| compound | space group | system | method | remark | result |
|---|---|---|---|---|---|
| monoclinic Si2GeP4 | P21/m, No. 11 | - | DFT-r2SCAN | doubtful: it includes the strain energy of another functional's geometry | alloy formation enthalpy from the P63/m parent compounds Si3P4 and Ge3P4 6.370 meV per atom |
| rhombohedral FeMnP2Te6 | R3, No. 146 | isolated sheet, 1 layer thick | DFT (LDA) | doubtful: it includes the strain energy of another functional's geometry | energy of cleavage 0.28 J m⁻² |
| cubic CoScTe | P-43m, No. 215 | neutral cobalt vacancy, 24-site supercell, all Δμ = 0 relative to the elemental phases | DFT-PBEsol | - | ΔEf 0.38 eV |
| trigonal GaIn2SbAs2 | P3m1, No. 156 | neutral indium-on-arsenic antisite (site 3 of 4), 48-site supercell, all Δμ = 0 relative to the elemental phases | DFT-PBE | - | ΔEf 1.39 eV |